Simulation summary

DFT (r2SCAN) gives rhombohedral Sb3Te4 (R-3m) a root mean square Fermi velocity of 8.63 10⁵ m/s, an intraband plasma frequency for a-axis polarisation of 5.98 eV, a ħω_p,b of 5.98 eV and an ω_p,c of 4.28 eV. DFT (r2SCAN) gives orthorhombic HfGe (Cmcm) a root mean square Fermi velocity of 5.76 10⁵ m/s, an intraband plasma frequency for a-axis polarisation of 3.81 eV, a ħω_p,b of 3.39 eV and an ω_p,c of 4.07 eV. DFT (r2SCAN) predicts that cubic TaW3 (Fm-3m) has a root mean square Fermi velocity of 8.44 10⁵ m/s. DFT (r2SCAN) gives orthorhombic ZrCu6Ga6 (Immm) a root mean square Fermi velocity of 7.82 10⁵ m/s. DFT (r2SCAN) predicts that SrTaN2 (R-3m) has a root mean square Fermi velocity of 6.26 10⁵ m/s, an intraband plasma frequency for a-axis polarisation of 5.51 eV, a ħω_p,b of 5.51 eV and an ω_p,c of 4.17 eV. DFT (r2SCAN) gives rhombohedral Ag3Au2In (R32) a root mean square Fermi velocity of 11.25 10⁵ m/s, an intraband plasma frequency for a-axis polarisation of 7.41 eV, a ħω_p,b of 7.41 eV and an ω_p,c of 7.77 eV. DFT (r2SCAN) predicts that orthorhombic rhodium ditelluride (Pnma) has a root mean square Fermi velocity of 3.35 10⁵ m/s, an intraband plasma frequency for a-axis polarisation of 2.92 eV, a ħω_p,b of 1.92 eV and an ω_p,c of 1.29 eV. DFT (r2SCAN) gives rhombohedral Ta2O3F3 (R-3m) a root mean square Fermi velocity of 4.91 10⁵ m/s, an intraband plasma frequency for a-axis polarisation of 3.76 eV, a ħω_p,b of 3.76 eV and an ω_p,c of 2.93 eV. DFT (r2SCAN) gives rhombohedral Ta2In2CS2 (R-3m) a root mean square Fermi velocity of 8.93 10⁵ m/s, an intraband plasma frequency for a-axis polarisation of 6.93 eV, a ħω_p,b of 6.93 eV, an ω_p,c of 2.53 eV and an average in-plane plasma frequency (r2SCAN) of 6.93 eV. DFT (r2SCAN) gives Ti5Pt3 (P63/mcm) a root mean square Fermi velocity of 1.90 10⁵ m/s, an intraband plasma frequency for a-axis polarisation of 1.76 eV, a ħω_p,b of 1.76 eV and an ω_p,c of 2.00 eV. DFT (r2SCAN) predicts that orthorhombic HfZr5Ni3 (Fmmm) has a root mean square Fermi velocity of 2.21 10⁵ m/s, an intraband plasma frequency for a-axis polarisation of 2.47 eV, a ħω_p,b of 2.76 eV and an ω_p,c of 2.28 eV. DFT (r2SCAN) predicts that hexagonal CuAlSi (P63/mmc) has a root mean square Fermi velocity of 11.06 10⁵ m/s, an intraband plasma frequency for a-axis polarisation of 9.78 eV, a ħω_p,b of 9.78 eV and an ω_p,c of 9.71 eV. DFT (r2SCAN) predicts that monoclinic Ni2GeSi (P21/m) has a root mean square Fermi velocity of 7.08 10⁵ m/s, an intraband plasma frequency for a-axis polarisation of 5.54 eV, a ħω_p,b of 5.52 eV and an ω_p,c of 4.74 eV. DFT (r2SCAN) predicts that PdAg3H (P4/mmm) has a root mean square Fermi velocity of 10.48 10⁵ m/s, an intraband plasma frequency for a-axis polarisation of 6.03 eV, a ħω_p,b of 6.03 eV and an ω_p,c of 4.28 eV. DFT (r2SCAN) gives orthorhombic Ti3Sn a root mean square Fermi velocity of 2.00 10⁵ m/s, an intraband plasma frequency for a-axis polarisation of 1.98 eV, a ħω_p,b of 1.34 eV and an ω_p,c of 1.89 eV. DFT (r2SCAN) predicts that orthorhombic Cu2Si2As3P (Cmm2) has a root mean square Fermi velocity of 5.61 10⁵ m/s, an intraband plasma frequency for a-axis polarisation of 4.33 eV, a ħω_p,b of 3.97 eV and an ω_p,c of 2.40 eV.